Computed values

GaN, sodium atom occupying a gallium lattice site (Na_Ga), charge -1, Cs but nearly C3v symmetry, local vibrational mode: the highest of 8, mostly of atoms other than the defect's Na; r²SCAN (remark: may lie within the host's longitudinal optical band); proportion of the vibrational mode's kinetic energy carried by an N neighbour 2.19 Å away from the Na of the defect (greater share of 2 such neighbours) 0.43; proportion of the vibrational mode's kinetic energy carried by an N neighbour 2.19 Å away from the Na of the defect (lesser share of 2 such neighbours) 0.33
alpha-Al2O3, carbon–zinc complex (C_O–Zn_Al), charge +2, C1 symmetry, local vibrational mode: the highest of 2; r²SCAN; kinetic energy distribution (KED) fraction for the C atom in the defect 0.65; normalized kinetic energy distribution (KED) weight in the mode for a neighboring O atom 1.43 Å away from the defect's C 0.17; normalized kinetic energy distribution (KED) weight in the mode for a neighboring O atom 1.44 Å away from the defect's C 0.14; vibration angle of the defect's C atom with respect to the c-axis 11 degrees